DFT results

| Crystal | Space group | Case | Functional | Remark | Result |
|---|---|---|---|---|---|
| trigonal Cd3S2Se | No. 164 | N_S center, 1-in-8 replacement | r²SCAN | - | DOS within ~0.4 eV of EF 0.355 states/eV per atom |
| Sn | - | slab cut parallel to the (100) plane, roughly 12 Å in thickness, outermost Sn sites occupied by In | PBE | doubtful: the k-mesh, or the interpolation on it, may be too coarse | DOS within ~0.2 eV of EF 0.541 states/eV per atom |